Compound	Case	Method	Remark	Result
MeOH adsorbed on bare Ta(110)	coverage 0.81 per nm², intact	r2SCAN+rVV10	this method missed its lab check; at best metastable, as a reacted form is lower in r2SCAN+rVV10	adsorption energy (negative if bound) -1.11 eV
MeNH2 adsorbed on α-cristobalite SiO2(101) with 4.9 single silanols per nm²	coverage 0.61 per nm², intact	RPA@PBEsol//r2SCAN+rVV10	the same calculation in CCSD(T)-corrected RPA+rSE missed its lab check	adsorption energy (negative if bound) -0.71 eV
CO on Rh(111) in the presence of 6.0 nm⁻² of preadsorbed CO	1.01 nm² cell	rev-vdW-DF2	this method missed its lab check on clean surfaces	adsorption energy (negative if bound) -1.90 eV; change in adsorption energy from the clean surface (positive if weaker) 0.20 eV
atomic Cl adsorbed on Ir(111), with a quarter layer of O in fcc hollows (2×2)	coverage 0.98 per nm²	RPBE	not checked against measurements	adsorption energy (negative if bound) -2.44 eV; adsorption energy (against half a free Cl2 molecule) -1.15 eV